Calculations on tetragonal Ge2 Hf2 Pd1 (P4/mbm, #127) with PBEsol+DMFT yield a calculated band gap of 0.0 eV.
With GAM, we obtain for monoclinic Sr1 Zn3 (C2/m, #12) a DOS within ~0.4 eV of EF of 0.506 states/eV per atom.